PBE0-D3(BJ) gives the gas-phase reaction LaCp2(vinyl) → LaCp2 + vinyl a La-C distance to the leaving ligand in the reactant of 2.441 Å, a total Wiberg-Mayer bond order to the leaving ligand of 0.78, a relaxed force constant of the bond that breaks of 137 N/m, a Bader charge on the leaving ligand in the reactant of -0.62 e and an electronic dissociation energy to unrelaxed fragments of 351 kJ/mol. PBE0-D3(BJ) predicts that the gas-phase reaction La(tBu)Cl2 → LaCl2 + tBu has a La-C distance to the leaving ligand in the reactant of 2.388 Å, a total Wiberg-Mayer bond order to the leaving ligand of 0.80, a relaxed force constant of the bond that breaks of 148 N/m, a Bader charge on the leaving ligand in the reactant of -0.48 e and an electronic dissociation energy to unrelaxed fragments of 269 kJ/mol.